Computed values

## tetragonal LaY2Mg2 in I4/mmm
r²SCAN results
magnetic moment per atom: 0.1 μB per atom

## tetragonal Rb2AgLuF6 in I4/m
HSE06 results
magnetic moment per atom: 0.0 μB per atom

## V2P3O10 in P21/m
r2SCAN+U results
magnetic moment per atom: 0.0 μB per atom

## triclinic K4Ni3O6 in P1
r2SCAN+U results
magnetic moment per atom: 0.0 μB per atom